First-principles data

wurtzite Al0.83Sc0.17N with La on 8.33% of the cation sites, stress-free, one quasi-random Al36Sc8La4N48 cell, single domain by DFT-PBEsol (remark: not checked against measurements) -> elastic stiffness coefficient c11 (Voigt notation) 269 GPa, elastic stiffness coefficient c12 (Voigt notation) 139 GPa, elastic stiffness coefficient c13 (Voigt notation) 115 GPa, elastic stiffness coefficient c33 (Voigt notation) 232 GPa, elastic stiffness coefficient c44 (Voigt notation) 79 GPa
surface reaction CCHC(C)CHC_ads → CCHCCHC_ads + C_ads over Ru(10-11) by r²SCAN+rVV10//rev-vdW-DF2 (remark: not checked against measurements) -> ΔE of reaction with adsorbates at infinite separation -0.23 eV
gaseous Nb(OEt)3, name: triethoxoniobium by ωB97M-V//ωB97X-D3(BJ) (remark: not checked against measurements; the ion is at best metastable) -> AEA 0.00 eV, VDE of the anion 0.42 eV
GaN (space group P63mc), wurtzite structure, under a constant hydrostatic pressure of 8 GPa, in shear on (0001) along [1-100], other stresses relaxed, stress and strain counted from the hydrostatic state by RPBE (remark: not checked against measurements) -> theoretical strength in shear τ_th (first local maximum of the Cauchy stress) 18.4 GPa, engineering shear strain γ at the ideal shear strength 31.5 %
CH3Cl adsorbed on Si-terminated NiSi2(111) by detailed balance with unit sticking on r²SCAN+rVV10//rev-vdW-DF2 (remark: the same calculation in rev-vdW-DF2 missed its lab check on binding energies) -> log10 of the desorption rate constant in s⁻¹ at 200 °C 12.0, log10 of the desorption rate constant in s⁻¹ at 300 °C 12.3, log10 of the desorption rate constant in s⁻¹ at 400 °C 12.4
Pca2₁ HfO2 with La on 3.12% and Nb on 3.12% of the cation sites, at zero stress, single quasirandom Hf30LaNbO64 supercell without domain walls, tensor axes: 1 long axis, 3 along P (P = 0 in fluorite) by DFT-PBEsol (remark: not checked against measurements) -> piezoelectric strain constant d33 -2.2 pm/V, piezoelectric strain constant d31 -3.4 pm/V, piezoelectric strain constant d32 -1.7 pm/V, piezoelectric strain constant d15 -2.8 pm/V, piezoelectric strain constant d24 8.3 pm/V, thin-film piezoelectric coefficient d33,f along c, substrate-clamped -3.85 pm/V
gaseous RhF4 by PBE0-D3(BJ) -> permanent electric dipole moment 0.00 D, ε_HOMO -10.60 eV, calculated H-L gap 4.02 eV, vibrational zero-point energy 22.9 kJ mol⁻¹, absolute entropy at 298 K and standard pressure 330 J/(mol K)
amorphous indium gallium zinc oxide with an atomic ratio of In:Ga:Zn = 5:1:3, Ga atom (bonded to 4 O at 1.80 to 1.86 Å), quenched structure 2, no defects by r²SCAN with semicore states (remark: such values missed their lab check; a learned potential made the glass) -> gallium-71 quadrupolar coupling C_Q 14.1 MHz